Calculated properties

Crystal; Symmetry; Case; Theory; Remark; Result
Ca2Pd3PtGe4; P-4m2; -; DFT-r2SCAN; -; formation energy -0.73 eV/atom
Ag2 Ba1 Br8 Ce1; No. 2; -; r2SCAN+rVV10 shifted to the HSE06 gap; -; "refractive index at long wavelengths 2.09; electronic permittivity 4.37; refractive index at 589 nm 1.96; birefringence at long wavelengths 0.161; birefringence at 589 nm 0.672; onset of direct absorption at 1 per μm 1.55 eV"
In4 Sn2 Sr3; No. 12; -; DFT-r2SCAN; metallic, and in good metals electrons carry most of the heat; "bulk over shear modulus 1.65; longitudinal sound speed 3.37 km/s; transverse sound speed 1.95 km/s; mean sound speed 2.17 km/s; Debye temperature 205 K; minimum lattice thermal conductivity 0.41 W/(m K)"
Br1 Cs2 I5 Np1; No. 107; -; r2SCAN+U; -; magnetic moment 0.00 μB/atom
Al3 Ga1 N4; No. 6; -; DFT-r2SCAN; -; "electron density of states mass 0.29 m_e; effective density of conduction states at 300 K 3.9e+18 per cm³; distance to the next conduction band 1.95 eV; hole mass 1.8 m_e; hole density of states mass 3.1 m_e; effective density of valence states at 300 K 1.4e+20 per cm³"
F4 Ge1 V1; No. 31; -; r2SCAN+U; -; "other spins edge below the valence band top 2.33 eV; other spins edge above the conduction band bottom 0.22 eV"
Ir1 Ni1 O6 Pd1; No. 163; 193Ir Mössbauer spectrum; DFT-r2SCAN; -; isomer shift against Ir metal (Ir) 0.70 mm/s
Ba4 Co3 Nb1 O12; No. 1; -; r2SCAN+U; -; "mean Bader charge (Ba) 1.61 e; mean Bader charge (Co) 1.59 e; mean Bader charge (Nb) 2.79 e; mean Bader charge (O) -1.17 e"
Co2 Cr1; No. 63; -; DFT-r2SCAN; -; magnetic moment 0.00 μB/atom
trigonal Se; No. 152; -; r2SCAN+rVV10; -; mean Bader charge (Se) 0.00 e
Ba2 Se3 Zn1; No. 62; -; r2SCAN+rVV10; -; electron effective mass 0.47 m_e
RuIrGe2; Pmc21; 193Ir Mössbauer spectrum; DFT-r2SCAN; -; isomer shift against Ir metal (Ir) -1.09 mm/s
Cr3 Ga1 Hf1 Se8; No. 160; -; DFT-r2SCAN; -; distance to the next valence band of its spin 0.00 eV
Ag1 F6 Pd1 Rh1; No. 102; -; DFT-HSE06; -; calculated band gap 1.99 eV
V2CrCo3Ga2; Pn-3m; -; DFT-r2SCAN; -; "elastic constant (C11) 287 GPa; elastic constant (C12) 146 GPa; elastic constant (C44) 146 GPa"
Bi2 Pd8 S1; No. 71; -; DFT-r2SCAN; -; "absorption of a small sphere in water (400 to 700 nm) 18 μm²/μm³; absorption of a small sphere in water (700 to 1350 nm) 4.4 μm²/μm³"